| compound | space group | theory | elastic constant (C11) [GPa] | elastic constant (C12) [GPa] | elastic constant (C13) [GPa] | elastic constant (C22) [GPa] | elastic constant (C23) [GPa] | elastic constant (C33) [GPa] |
|---|---|---|---|---|---|---|---|---|
| Ca3NiZn3 | C2/m | r2SCAN | 53.1 | 33.1 | 27.9 | 52.6 | 39.9 | 72.9 |